{"formula": "sublimation 1/2 Ga2(C6H14NO)2(Me)4(s) → GaC8H20NO(g) (C6H14NO has SMILES CC(C)N([O-])C(C)C)", "case": "molecular crystal, SG P-1, 1 f.u./primitive cell, hypothetical structure modeled on the Al analog", "xc": "PBE0-D4//rev-vdW-DF2", "remark": "the same calculation in rev-vdW-DF2 missed its lab check on differences between like compounds", "sublimation energy at 0 K without ZPE [kJ/mol]": 135.9, "molar sublimation enthalpy Δ_subH_m(298 K) [kJ/mol]": 129.4}
{"formula": "solid Ca(C12H26O6)(hfac)2 (C12H26O6 has SMILES COCCOCCOCCOCCOCCOC)", "case": "molecular crystal, space group C2/c, Z = 4 in the primitive cell, hypothetical structure based on the Ba analogue", "xc": "rev-vdW-DF2", "remark": "this method missed its lab check on differences between like compounds; this functional's sublimation energies depend on the pseudopotentials", "sublimation energy at 0 K without ZPE [kJ/mol]": 143.1, "estimated sublimation enthalpy ΔH_sub at 298 K (static ΔE_sub − 2RT) [kJ/mol]": 138.1, "crystal dissociation energy into unrelaxed monomers [kJ/mol]": 162.7, "energy of the gas-phase optimised molecule relative to the isolated molecule in its crystal conformation [kJ/mol]": -19.6}
{"formula": "solid Al(C4H11N)(StBu)3 (C4H11N has SMILES CCN(C)C)", "case": "molecular solid, Pbca (No. 61), 8 formula units per unit cell", "xc": "PBE0-D4//rev-vdW-DF2", "remark": "the same calculation in rev-vdW-DF2 missed its lab check on differences between like compounds", "sublimation energy at 0 K without ZPE [kJ/mol]": 117.2, "estimated sublimation enthalpy ΔH_sub at 298 K (static ΔE_sub − 2RT) [kJ/mol]": 112.2, "van der Waals (D4) contribution to the static-lattice sublimation energy [kJ/mol]": 133.4}
{"formula": "solid Sn(C10H20NO3)(OtBu) (C10H20NO3 has SMILES CC(C)([O-])CN(CC[O-])CC(C)(C)[O-])", "case": "P21/c molecular crystal with 8 formula units in the primitive unit cell", "xc": "PBE0-D4//rev-vdW-DF2", "remark": "the same calculation in rev-vdW-DF2 missed its lab check on differences between like compounds", "sublimation energy at 0 K without ZPE [kJ/mol]": 114.4, "estimated sublimation enthalpy ΔH_sub at 298 K (static ΔE_sub − 2RT) [kJ/mol]": 109.4, "van der Waals (D4) contribution to the static-lattice sublimation energy [kJ/mol]": 106.8}
{"formula": "solid Os(C12H13)(C5Me5) (C12H13 has SMILES CC1(C)C=CC=C2C=CC=C[C-]21)", "case": "molecular crystal, space group P21/c, Z = 4 in the primitive cell, hypothetical structure based on the Ru analogue", "xc": "r²SCAN-D4//rev-vdW-DF2", "remark": "the same calculation in rev-vdW-DF2 missed its lab check on differences between like compounds", "sublimation energy at 0 K without ZPE [kJ/mol]": 103.2, "estimated sublimation enthalpy ΔH_sub at 298 K (static ΔE_sub − 2RT) [kJ/mol]": 98.2, "van der Waals (D4) contribution to the static-lattice sublimation energy [kJ/mol]": 77.5}
{"formula": "sublimation Zr2(C12H22N2Si2)2(NMe2)4(s) → Zr2(C12H22N2Si2)2(NMe2)4(g)", "case": "C2/c molecular crystal with 2 formula units in the primitive unit cell", "xc": "rev-vdW-DF2", "remark": "this method missed its lab check on differences between like compounds; this functional's sublimation energies depend on the pseudopotentials", "sublimation energy at 0 K without ZPE [kJ/mol]": 202.9, "estimated sublimation enthalpy ΔH_sub at 298 K (static ΔE_sub − 2RT) [kJ/mol]": 198.0, "crystal dissociation energy into unrelaxed monomers [kJ/mol]": 211.6, "energy of the gas-phase optimised molecule relative to the isolated molecule in its crystal conformation [kJ/mol]": -8.6}
{"formula": "solid Ti(hmds)2(NMe2)Cl", "case": "molecular crystal, space group P21/c, Z = 8 in the primitive cell, hypothetical structure based on the Zr analogue", "xc": "rev-vdW-DF2", "remark": "this method missed its lab check on differences between like compounds; this functional's sublimation energies depend on the pseudopotentials", "sublimation energy at 0 K without ZPE [kJ/mol]": 132.1, "estimated sublimation enthalpy ΔH_sub at 298 K (static ΔE_sub − 2RT) [kJ/mol]": 127.2, "crystal dissociation energy into unrelaxed monomers [kJ/mol]": 136.4, "energy of the gas-phase optimised molecule relative to the isolated molecule in its crystal conformation [kJ/mol]": -4.3}
{"formula": "solid Gd(C9H19N2)(C5Me5)2 (C9H19N2 has SMILES CCC(=NC(C)C)[N-]C(C)C)", "case": "molecular crystal, space group P21/c, Z = 4 in the primitive cell, hypothetical structure based on the Y analogue", "xc": "r²SCAN+rVV10//rev-vdW-DF2", "remark": "the same calculation in rev-vdW-DF2 missed its lab check on differences between like compounds", "sublimation energy at 0 K without ZPE [kJ/mol]": 156.9, "estimated sublimation enthalpy ΔH_sub at 298 K (static ΔE_sub − 2RT) [kJ/mol]": 152.0}
{"formula": "solid Cu(hfac)2(C4H4N2) (C4H4N2 has SMILES c1cncnc1)", "case": "molecules joined by long bonds, space group I41cd, 8 formula units per primitive cell", "xc": "r²SCAN+rVV10//rev-vdW-DF2", "remark": "the same calculation in rev-vdW-DF2 missed its lab check on differences between like compounds", "sublimation energy at 0 K without ZPE [kJ/mol]": 166.8, "estimated sublimation enthalpy ΔH_sub at 298 K (static ΔE_sub − 2RT) [kJ/mol]": 161.8}
{"formula": "solid Ti(OCH2tBu)2(C6H6NO)2 (C6H6NO has SMILES [O-]Cc1ccccn1)", "case": "molecular crystal, sp. gr. Cc, 2 formula units per primitive cell (half the conventional C-centred cell)", "xc": "rev-vdW-DF2", "remark": "this method missed its lab check on differences between like compounds; this functional's sublimation energies depend on the pseudopotentials", "sublimation energy at 0 K without ZPE [kJ/mol]": 177.0, "estimated sublimation enthalpy ΔH_sub at 298 K (static ΔE_sub − 2RT) [kJ/mol]": 172.1, "crystal dissociation energy into unrelaxed monomers [kJ/mol]": 184.1, "energy of the gas-phase optimised molecule relative to the isolated molecule in its crystal conformation [kJ/mol]": -7.0}
{"formula": "solid Zr(C6H6NO)2(OiPr)2 (C6H6NO has SMILES Cc1cccc([O-])n1)", "case": "molecular crystal, space group P21/c, Z = 8 in the primitive cell, hypothetical structure based on the Ti analogue", "xc": "r²SCAN+rVV10//rev-vdW-DF2", "remark": "the same calculation in rev-vdW-DF2 missed its lab check on differences between like compounds", "sublimation energy at 0 K without ZPE [kJ/mol]": 138.2, "estimated sublimation enthalpy ΔH_sub at 298 K (static ΔE_sub − 2RT) [kJ/mol]": 133.2}
{"formula": "solid C3H6AsN (SMILES C[As](C)C#N)", "case": "P-1 molecular crystal with 2 formula units in the primitive unit cell", "xc": "rev-vdW-DF2", "remark": "this method missed its lab check on differences between like compounds; this functional's sublimation energies depend on the pseudopotentials", "sublimation energy at 0 K without ZPE [kJ/mol]": 74.8, "molar sublimation enthalpy Δ_subH_m(298 K) [kJ/mol]": 69.7, "crystal dissociation energy into unrelaxed monomers [kJ/mol]": 76.5, "energy of the gas-phase optimised molecule relative to the isolated molecule in its crystal conformation [kJ/mol]": -1.6}
{"formula": "solid Er(bipy)(C8H4F3O3)3 (C8H4F3O3 has SMILES O=C(C=C([O-])C(F)(F)F)c1ccco1)", "case": "molecular crystal, SG P21/c, 4 f.u./primitive cell, disordered structure treated as ordered", "xc": "rev-vdW-DF2", "remark": "this method missed its lab check on differences between like compounds; this functional's sublimation energies depend on the pseudopotentials", "sublimation energy at 0 K without ZPE [kJ/mol]": 243.6, "estimated sublimation enthalpy ΔH_sub at 298 K (static ΔE_sub − 2RT) [kJ/mol]": 238.6, "crystal dissociation energy into unrelaxed monomers [kJ/mol]": 263.5, "energy of the gas-phase optimised molecule relative to the isolated molecule in its crystal conformation [kJ/mol]": -20.0}
{"formula": "sublimation 1/2 Al2(C7H16NO)2(tBu)4(s) → AlC15H34NO(g) (C7H16NO has SMILES CC(C)(C)NCCC[O-])", "case": "hypothetical molecular crystal built by substitution in the Ga analogue's structure, C2/c, 4 f.u. in the primitive cell, crystallographic disorder replaced by an ordered arrangement", "xc": "rev-vdW-DF2", "remark": "this method missed its lab check on differences between like compounds; this functional's sublimation energies depend on the pseudopotentials", "sublimation energy at 0 K without ZPE [kJ/mol]": 129.6, "estimated sublimation enthalpy ΔH_sub at 298 K (static ΔE_sub − 2RT) [kJ/mol]": 124.7}
{"formula": "sublimation Ti2(dmae)4(C2H4O2)2(s) → Ti2(dmae)4(C2H4O2)2(g) (C2H4O2 has SMILES [O-]CC[O-])", "case": "molecular solid, space group: P-1, formula units per primitive cell: 1", "xc": "rev-vdW-DF2", "remark": "this method missed its lab check on differences between like compounds; this functional's sublimation energies depend on the pseudopotentials", "sublimation energy at 0 K without ZPE [kJ/mol]": 176.2, "molar sublimation enthalpy Δ_subH_m(298 K) [kJ/mol]": 171.6, "crystal dissociation energy into unrelaxed monomers [kJ/mol]": 206.0, "energy of the gas-phase optimised molecule relative to the isolated molecule in its crystal conformation [kJ/mol]": -29.8}
{"formula": "solid Tl(acac)", "case": "molecular crystal, space group Iba2, 4 formula units per primitive cell", "xc": "rev-vdW-DF2", "remark": "this method missed its lab check on differences between like compounds; the molecule's bonding changes as it leaves the crystal; this functional's sublimation energies depend on the pseudopotentials", "sublimation energy at 0 K without ZPE [kJ/mol]": 102.7, "molar sublimation enthalpy Δ_subH_m(298 K) [kJ/mol]": 97.7, "crystal dissociation energy into unrelaxed monomers [kJ/mol]": 120.3, "energy of the gas-phase optimised molecule relative to the isolated molecule in its crystal conformation [kJ/mol]": -17.7}